Calculated properties

When a hydroxyl's O at interstitial H (charge +1) in amorphous gallium zinc oxide with an atomic Ga:Zn ratio of 1:5 is calculated with HSE06 ΔSCF on r²SCAN geometries (remark: a learned potential made the glass; some sites include a lasting rearrangement of the glass), the intersite spread in the chemical shift of the O 1s photoelectron binding energy (1σ, 8 sites) is 0.33 eV.
We ran HSE06 ΔSCF on r²SCAN geometries on the O atom (of those within 4 Å) whose 1s level changes most at an O vacancy (charge +2) in amorphous In-Ga-Zn-O (In:Ga:Zn = 4:1:1) (remark: not checked against measurements; a learned potential made the glass; some sites include a lasting rearrangement of the glass) and found that its intersite spread in the chemical shift of the O 1s photoelectron binding energy (1σ, 16 sites) is 0.34 eV.
When a hydroxyl's O at an O vacancy holding two H (charge +2) in amorphous In-Ga-Zn-O (In:Ga:Zn = 5:1:3) is calculated with r²SCAN ΔSCF (remark: a learned potential made the glass; some sites include a lasting rearrangement of the glass), the intersite spread in the chemical shift of the O 1s photoelectron binding energy (1σ, 4 sites) is 0.32 eV.
When a hydroxyl's O at an O vacancy holding two H (charge +2) in amorphous In-Ga-Zn oxide (In:Ga:Zn = 2:1:1) is calculated with HSE06 ΔSCF on r²SCAN geometries (remark: a learned potential made the glass; some sites include a lasting rearrangement of the glass), the intersite spread in the chemical shift of the O 1s photoelectron binding energy (1σ, 7 sites) is 0.40 eV.
When the O atom (of those within 4 Å) whose 1s level changes most at an O vacancy (charge +2) in amorphous In-Ga-Zn-O (In:Ga:Zn = 3:1:2) is calculated with HSE06 ΔSCF on r²SCAN geometries (remark: not checked against measurements; a learned potential made the glass; some sites include a lasting rearrangement of the glass), the intersite spread in the chemical shift of the O 1s photoelectron binding energy (1σ, 21 sites) is 0.42 eV.
When a hydroxyl's O at interstitial H (charge +1) in amorphous In-Ga-Zn oxide (In:Ga:Zn = 5:1:6) is calculated with HSE06 ΔSCF on r²SCAN geometries (remark: a learned potential made the glass; some sites include a lasting rearrangement of the glass), the intersite spread in the chemical shift of the O 1s photoelectron binding energy (1σ, 16 sites) is 0.36 eV.
When a hydroxyl's O at interstitial H (charge -1; with two electrons trapped on metals) in low-density a-InGaZnO4 model with ρ = 4.75 g·cm⁻³ is calculated with r²SCAN ΔSCF (remark: a learned potential made the glass; some sites may ionize in a larger cell; some sites include a lasting rearrangement of the glass; most sites are probably less stable than at charge +1), the intersite spread in the chemical shift of the O 1s photoelectron binding energy (1σ, 32 sites) is 0.51 eV.
We ran r²SCAN ΔSCF on the O atom (of those within 4 Å) whose 1s level changes most at an O vacancy holding one H (charge +1) in amorphous indium gallium oxide with an atomic In:Ga ratio of 1:5 (remark: not checked against measurements; a learned potential made the glass; some sites include a lasting rearrangement of the glass) and found that its intersite spread in the chemical shift of the O 1s photoelectron binding energy (1σ, 6 sites) is 0.40 eV.
We ran HSE06 ΔSCF on r²SCAN geometries on a hydroxyl's O at interstitial H (charge +1) in amorphous In-Ga-Zn oxide (In:Ga:Zn = 1:1:4) (remark: a learned potential made the glass; some sites include a lasting rearrangement of the glass) and found that its intersite spread in the chemical shift of the O 1s photoelectron binding energy (1σ, 15 sites) is 0.50 eV.
We ran HSE06 ΔSCF on r²SCAN geometries on a hydroxyl's O at interstitial H (charge +1) in amorphous In-Ga-Zn-O (In:Ga:Zn = 10:1:1) (remark: a learned potential made the glass; some sites aren't minima in HSE06; some sites include a lasting rearrangement of the glass) and found that its intersite spread in the chemical shift of the O 1s photoelectron binding energy (1σ, 15 sites) is 0.47 eV.
When a hydroxyl's O at interstitial H (charge -1; with two electrons trapped on metals) in amorphous indium gallium oxide with an atomic In:Ga ratio of 1:2 is calculated with LAK ΔSCF on r²SCAN geometries (remark: a learned potential made the glass; some sites may ionize in a larger cell; most sites include a lasting rearrangement of the glass; most sites are probably less stable than at charge +1), the intersite spread in the chemical shift of the O 1s photoelectron binding energy (1σ, 8 sites) is 0.48 eV.
When the O atom (of those within 4 Å) whose 1s level changes most at an O vacancy (charge +2) in amorphous Ga2O3 is calculated with LAK ΔSCF on r²SCAN geometries (remark: not checked against measurements; a learned potential made the glass; some sites aren't minima in HSE06; some sites include a lasting rearrangement of the glass), the intersite spread in the chemical shift of the O 1s photoelectron binding energy (1σ, 16 sites) is 0.26 eV.
We ran LAK ΔSCF on r²SCAN geometries on the O atom (of those within 4 Å) whose 1s level changes most at an O vacancy (charge +2) in amorphous In-Ga-Zn-O (In:Ga:Zn = 3:1:1) (remark: not checked against measurements; a learned potential made the glass; some sites aren't minima in HSE06; some sites include a lasting rearrangement of the glass) and found that its intersite spread in the chemical shift of the O 1s photoelectron binding energy (1σ, 16 sites) is 0.39 eV.
When the O atom (of those within 4 Å) whose 1s level changes most at an O vacancy holding one H (charge +1) in amorphous gallium zinc oxide with an atomic Ga:Zn ratio of 5:1 is calculated with r²SCAN ΔSCF (remark: not checked against measurements; a learned potential made the glass; some sites include a lasting rearrangement of the glass), the intersite spread in the chemical shift of the O 1s photoelectron binding energy (1σ, 6 sites) is 0.66 eV.
When the O atom (of those within 4 Å) whose 1s level changes most at an O vacancy holding one H (charge -1; with two electrons trapped on metals) in amorphous indium gallium oxide with an atomic In:Ga ratio of 1:1 is calculated with HSE06 ΔSCF on r²SCAN geometries (remark: not checked against measurements; a learned potential made the glass; some sites may ionize in a larger cell; most sites are probably less stable than at charge +1), the intersite spread in the chemical shift of the O 1s photoelectron binding energy (1σ, 10 sites) is 0.29 eV.
When the O atom (of those within 4 Å) whose 1s level changes most at an O vacancy (charge +2) in amorphous In-Ga-Zn-O (In:Ga:Zn = 1:1:2) is calculated with r²SCAN ΔSCF (remark: not checked against measurements; a learned potential made the glass; some sites aren't minima in HSE06; most sites include a lasting rearrangement of the glass), the intersite spread in the chemical shift of the O 1s photoelectron binding energy (1σ, 19 sites) is 0.55 eV.
When a hydroxyl's O at interstitial H (charge -1; with two electrons trapped on metals) in amorphous In-Ga-Zn oxide (In:Ga:Zn = 1:2:1) is calculated with LAK ΔSCF on r²SCAN geometries (remark: a learned potential made the glass; some sites may ionize in a larger cell; most sites include a lasting rearrangement of the glass; most sites are probably less stable than at charge +1), the intersite spread in the chemical shift of the O 1s photoelectron binding energy (1σ, 16 sites) is 0.57 eV.
When the O atom (of those within 4 Å) whose 1s level changes most at interstitial H (charge -1) in glassy In2O3 is calculated with r²SCAN ΔSCF (remark: not checked against measurements; a learned potential made the glass; some sites include a lasting rearrangement of the glass; most sites probably have a lower form), the intersite spread in the chemical shift of the O 1s photoelectron binding energy (1σ, 16 sites) is 0.25 eV.
When the O atom (of those within 4 Å) whose 1s level changes most at an O vacancy (charge +2) in amorphous In-Ga-Zn oxide (In:Ga:Zn = 1:3:6) is calculated with r²SCAN ΔSCF (remark: not checked against measurements; a learned potential made the glass; some sites aren't minima in HSE06; some sites include a lasting rearrangement of the glass), the intersite spread in the chemical shift of the O 1s photoelectron binding energy (1σ, 17 sites) is 0.47 eV.
When the O atom (of those within 4 Å) whose 1s level changes most at an O vacancy holding one H (charge -1; with two electrons trapped on metals) in amorphous In-Ga-Zn-O (In:Ga:Zn = 1:4:1) is calculated with r²SCAN ΔSCF (remark: not checked against measurements; a learned potential made the glass; some sites may ionize in a larger cell; some sites include a lasting rearrangement of the glass; most sites are probably less stable than at charge +1), the intersite spread in the chemical shift of the O 1s photoelectron binding energy (1σ, 6 sites) is 0.35 eV.
We ran HSE06 ΔSCF on r²SCAN geometries on the O atom (of those within 4 Å) whose 1s level changes most at interstitial H (charge -1) in amorphous In-Zn oxide (In:Zn = 1:1) (remark: not checked against measurements; a learned potential made the glass; some sites may ionize in a larger cell; some sites include a lasting rearrangement of the glass; most sites probably have a lower form) and found that its intersite spread in the chemical shift of the O 1s photoelectron binding energy (1σ, 16 sites) is 0.33 eV.
When a hydroxyl's O at interstitial H (charge +1) in amorphous In-Ga-Zn-O (In:Ga:Zn = 2:1:2) is calculated with LAK ΔSCF on r²SCAN geometries (remark: a learned potential made the glass; some sites aren't minima in HSE06; some sites include a lasting rearrangement of the glass), the intersite spread in the chemical shift of the O 1s photoelectron binding energy (1σ, 14 sites) is 0.44 eV.
We ran LAK ΔSCF on r²SCAN geometries on a hydroxyl's O at an O vacancy holding two H (charge +2) in amorphous In-Ga-Zn-O (In:Ga:Zn = 1:3:2) (remark: a learned potential made the glass; some sites include a lasting rearrangement of the glass) and found that its intersite spread in the chemical shift of the O 1s photoelectron binding energy (1σ, 6 sites) is 0.55 eV.
We ran HSE06 ΔSCF on r²SCAN geometries on the O atom (of those within 4 Å) whose 1s level changes most at interstitial H (charge -1) in amorphous gallium zinc oxide with an atomic Ga:Zn ratio of 1:1 (remark: not checked against measurements; a learned potential made the glass; some sites include a lasting rearrangement of the glass; most sites probably have a lower form) and found that its intersite spread in the chemical shift of the O 1s photoelectron binding energy (1σ, 8 sites) is 0.38 eV.
When a hydroxyl's O at interstitial H (charge +1) in amorphous In-Ga-Zn-O (In:Ga:Zn = 3:2:1) is calculated with HSE06 ΔSCF on r²SCAN geometries (remark: a learned potential made the glass; some sites include a lasting rearrangement of the glass), the intersite spread in the chemical shift of the O 1s photoelectron binding energy (1σ, 8 sites) is 0.31 eV.
When a hydroxyl's O at interstitial H (charge +1) in amorphous In-Ga oxide (In:Ga = 2:1) is calculated with LAK ΔSCF on r²SCAN geometries (remark: a learned potential made the glass; some sites include a lasting rearrangement of the glass), the intersite spread in the chemical shift of the O 1s photoelectron binding energy (1σ, 8 sites) is 0.35 eV.
When a hydroxyl's O at interstitial H (charge +1) in amorphous indium zinc oxide with an atomic In:Zn ratio of 2:1 is calculated with LAK ΔSCF on r²SCAN geometries (remark: a learned potential made the glass; some sites include a lasting rearrangement of the glass), the intersite spread in the chemical shift of the O 1s photoelectron binding energy (1σ, 8 sites) is 0.40 eV.
When the O atom (of those within 4 Å) whose 1s level changes most at an O vacancy holding one H (charge -1; with two electrons trapped on metals) in amorphous In-Ga-Zn-O (In:Ga:Zn = 4:2:3) is calculated with HSE06 ΔSCF on r²SCAN geometries (remark: not checked against measurements; a learned potential made the glass; most sites may ionize in a larger cell; some sites include a lasting rearrangement of the glass; most sites are probably less stable than at charge +1), the intersite spread in the chemical shift of the O 1s photoelectron binding energy (1σ, 15 sites) is 0.57 eV.
We ran HSE06 ΔSCF on r²SCAN geometries on the O atom (of those within 4 Å) whose 1s level changes most at an O vacancy holding one H (charge +1) in amorphous In-Ga-Zn-O (In:Ga:Zn = 2:3:1) (remark: not checked against measurements; a learned potential made the glass; some sites include a lasting rearrangement of the glass) and found that its intersite spread in the chemical shift of the O 1s photoelectron binding energy (1σ, 6 sites) is 0.37 eV.
When a hydroxyl's O at interstitial H (charge -1; with two electrons trapped on metals) in amorphous In-Ga-Zn oxide (In:Ga:Zn = 2:1:3) is calculated with r²SCAN ΔSCF (remark: a learned potential made the glass; most sites may ionize in a larger cell; most sites include a lasting rearrangement of the glass; most sites are probably less stable than at charge +1), the intersite spread in the chemical shift of the O 1s photoelectron binding energy (1σ, 8 sites) is 0.46 eV.
We ran LAK ΔSCF on r²SCAN geometries on the O atom (of those within 4 Å) whose 1s level changes most at interstitial H (charge -1) in amorphous indium zinc oxide with an atomic In:Zn ratio of 1:2 (remark: not checked against measurements; a learned potential made the glass; some sites may ionize in a larger cell; some sites aren't minima in HSE06; some sites include a lasting rearrangement of the glass; most sites probably have a lower form) and found that its intersite spread in the chemical shift of the O 1s photoelectron binding energy (1σ, 8 sites) is 0.30 eV.
We ran LAK ΔSCF on r²SCAN geometries on the O atom (of those within 4 Å) whose 1s level changes most at interstitial H (charge -1) in amorphous gallium zinc oxide with an atomic Ga:Zn ratio of 1:2 (remark: not checked against measurements; a learned potential made the glass; some sites include a lasting rearrangement of the glass; most sites probably have a lower form) and found that its intersite spread in the chemical shift of the O 1s photoelectron binding energy (1σ, 8 sites) is 0.27 eV.